Calculated properties

Calculations on orthorhombic SrAg$_2$ZnIn [Imm2] with DFT (r2SCAN) yield a reflectance at 450 nm of 69 %, a reflectance at 550 nm of 77 %, a reflectance at 633 nm of 76 % and a reflectance at 650 nm of 76 %.
With DFT (r2SCAN), we obtain for tetragonal MgHfIrPt [I-4m2] a reflectance at 450 nm of 41 %, a reflectance at 550 nm of 53 %, a reflectance at 633 nm of 66 % and a reflectance at 650 nm of 67 %.
With DFT (r2SCAN), we obtain for tetragonal SrPdPtSi$_2$ [I-4m2] a reflectance at 450 nm of 28 %, a reflectance at 550 nm of 54 %, a reflectance at 633 nm of 62 % and a reflectance at 650 nm of 61 %.
With DFT (r2SCAN), we obtain for trigonal CaAg$_8$Bi$_3$ [P3m1] a reflectance at 450 nm of 60 %, a reflectance at 550 nm of 62 %, a reflectance at 633 nm of 62 % and a reflectance at 650 nm of 61 %.
With DFT (r2SCAN), we obtain for orthorhombic ScIn$_5$ [Cmmm] a reflectance at 450 nm of 75 %, a reflectance at 550 nm of 74 %, a reflectance at 633 nm of 76 % and a reflectance at 650 nm of 76 %.
Calculations on Ca2CuGa7 [P4mm] with DFT (r2SCAN) yield a reflectance at 450 nm of 62 %, a reflectance at 550 nm of 60 %, a reflectance at 633 nm of 62 % and a reflectance at 650 nm of 62 %.
With DFT (r2SCAN), we obtain for Al [P-62m] a reflectance at 450 nm of 93 %, a reflectance at 550 nm of 93 %, a reflectance at 633 nm of 93 % and a reflectance at 650 nm of 93 %.
With DFT (r2SCAN), we obtain for tetragonal Sc$_5$Ni$_2$Te [I4/mcm] a reflectance at 450 nm of 44 %, a reflectance at 550 nm of 45 %, a reflectance at 633 nm of 50 % and a reflectance at 650 nm of 51 %.
With DFT (r2SCAN), we obtain for monoclinic La$_8$RhAg$_2$ [C2/m] a reflectance at 450 nm of 57 %, a reflectance at 550 nm of 64 %, a reflectance at 633 nm of 66 % and a reflectance at 650 nm of 67 %.
Calculations on ZrGa2Al6 [C2/m] with DFT (r2SCAN) yield a reflectance at 450 nm of 73 %, a reflectance at 550 nm of 72 %, a reflectance at 633 nm of 70 % and a reflectance at 650 nm of 70 %.
With DFT (r2SCAN), we obtain for orthorhombic HfZr$_3$ [Imm2] a reflectance at 450 nm of 60 %, a reflectance at 550 nm of 64 %, a reflectance at 633 nm of 62 % and a reflectance at 650 nm of 61 %.
Calculations on monoclinic Mg$_8$Pt$_2$Au [C2/m] with DFT (r2SCAN) yield a reflectance at 450 nm of 71 %, a reflectance at 550 nm of 74 %, a reflectance at 633 nm of 74 % and a reflectance at 650 nm of 74 %.
Calculations on SrPtSb [P-6m2] with r²SCAN+rVV10 yield a reflectance at 450 nm of 36 %, a reflectance at 550 nm of 43 %, a reflectance at 633 nm of 57 % and a reflectance at 650 nm of 57 %.
With DFT (r2SCAN), we obtain for orthorhombic zirconium monoboride (ZrB) [Pnma] a reflectance at 450 nm of 42 %, a reflectance at 550 nm of 42 %, a reflectance at 633 nm of 43 % and a reflectance at 650 nm of 44 %.
Calculations on tetragonal La$_2$NiPdN [P4/mmm] with DFT (r2SCAN) yield a reflectance at 450 nm of 45 %, a reflectance at 550 nm of 51 %, a reflectance at 633 nm of 52 % and a reflectance at 650 nm of 51 %.
Calculations on Hf5NbRu4 [P4/mmm] with DFT (r2SCAN) yield a reflectance at 450 nm of 47 %, a reflectance at 550 nm of 52 %, a reflectance at 633 nm of 56 % and a reflectance at 650 nm of 56 %.
With DFT (r2SCAN), we obtain for Y3AgAl3Sn2 [P-62m] a reflectance at 450 nm of 55 %, a reflectance at 550 nm of 53 %, a reflectance at 633 nm of 55 % and a reflectance at 650 nm of 56 %.
With DFT (r2SCAN), we obtain for tetragonal SrAg$_5$In [I-4m2] a reflectance at 450 nm of 63 %, a reflectance at 550 nm of 71 %, a reflectance at 633 nm of 79 % and a reflectance at 650 nm of 80 %.
With DFT (r2SCAN), we obtain for orthorhombic CuPtAsSe$_2$ [Cmc2$_1$] a reflectance at 450 nm of 42 %, a reflectance at 550 nm of 45 %, a reflectance at 633 nm of 47 % and a reflectance at 650 nm of 48 %.
Calculations on tetragonal Sc$_4$RhPt$_3$ [P4/mmm] with DFT (r2SCAN) yield a reflectance at 450 nm of 23 %, a reflectance at 550 nm of 50 %, a reflectance at 633 nm of 65 % and a reflectance at 650 nm of 65 %.
With DFT (r2SCAN), we obtain for rhombohedral BaMg$_4$Ag$_2$Au [R-3m] a reflectance at 450 nm of 71 %, a reflectance at 550 nm of 70 %, a reflectance at 633 nm of 72 % and a reflectance at 650 nm of 71 %.
With DFT (r2SCAN), we obtain for tetragonal Sc$_4$GeS$_3$ [I4/mmm] a reflectance at 450 nm of 34 %, a reflectance at 550 nm of 35 %, a reflectance at 633 nm of 32 % and a reflectance at 650 nm of 32 %.
With DFT (r2SCAN), we obtain for monoclinic YGaAl [C2/m] a reflectance at 450 nm of 54 %, a reflectance at 550 nm of 53 %, a reflectance at 633 nm of 48 % and a reflectance at 650 nm of 48 %.
With DFT (r2SCAN), we obtain for orthorhombic BiReO$_4$ [Cmcm] a reflectance at 450 nm of 20 %, a reflectance at 550 nm of 37 %, a reflectance at 633 nm of 51 % and a reflectance at 650 nm of 55 %.
Calculations on Al2Au2Pr [P4/nmm, tetragonal] with DFT (r2SCAN) yield a reflectance at 450 nm of 42 %, a reflectance at 550 nm of 46 %, a reflectance at 633 nm of 55 % and a reflectance at 650 nm of 57 %.
With DFT (r2SCAN), we obtain for hexagonal Ba$_2$Pd$_6$P$_3$ [P-62m] a reflectance at 450 nm of 49 %, a reflectance at 550 nm of 43 %, a reflectance at 633 nm of 47 % and a reflectance at 650 nm of 49 %.
Calculations on monoclinic Pd$_9$Te$_4$ [P2$_1$/c] with DFT (r2SCAN) yield a reflectance at 450 nm of 47 %, a reflectance at 550 nm of 53 %, a reflectance at 633 nm of 58 % and a reflectance at 650 nm of 59 %.
Calculations on orthorhombic Ba$_3$Au$_2$Sn$_7$ [Cmmm] with DFT (r2SCAN) yield a reflectance at 450 nm of 51 %, a reflectance at 550 nm of 58 %, a reflectance at 633 nm of 61 % and a reflectance at 650 nm of 62 %.
With DFT (r2SCAN), we obtain for monoclinic Y$_6$CO$_2$N$_3$ [C2/m] a reflectance at 450 nm of 18 %, a reflectance at 550 nm of 19 %, a reflectance at 633 nm of 19 % and a reflectance at 650 nm of 18 %.
With DFT (r2SCAN), we obtain for cubic SrIn$_7$ [Fm-3m] a reflectance at 450 nm of 84 %, a reflectance at 550 nm of 86 %, a reflectance at 633 nm of 87 % and a reflectance at 650 nm of 87 %.
With DFT (r2SCAN), we obtain for tetragonal Ti$_4$GaSi$_7$ [I-4m2] a reflectance at 450 nm of 51 %, a reflectance at 550 nm of 53 %, a reflectance at 633 nm of 53 % and a reflectance at 650 nm of 53 %.
Calculations on tetragonal Nb$_4$NiAs [P4/mcc] with DFT (r2SCAN) yield a reflectance at 450 nm of 55 %, a reflectance at 550 nm of 59 %, a reflectance at 633 nm of 60 % and a reflectance at 650 nm of 61 %.